Computed values

| compound | case | theory | remark | ⟨ICOHP⟩ of H–C bonds, added H bound to 1 C [eV] | mean ICOBI per H–C bond, added H with 1 C neighbors |
|---|---|---|---|---|---|
| 4H-SiC(11-20) + 14.9 HF/nm² (adsorbed on the bare surface) | simulation cell with a 1.07 nm² cross-section parallel to the surface | r2SCAN+rVV10 | a rebuilt layer, which a real surface needn't reach; from a provisional projection | -8.43 | 0.89 |